Computed values

crystal  system  theory  remark  vertical ionization potential [eV]  adiabatic ionization energy (AIE) [eV]  adiabatic electron affinity E$_{ea}$ [eV]  vertical detachment energy of the anion [eV]
gaseous Sc(NMe2)3  name: tris(dimethylamido)scandium  B2GP-PLYP-D3(BJ)//ωB97X-D3(BJ)  not checked against measurements  7.57  7.04  0.26  0.49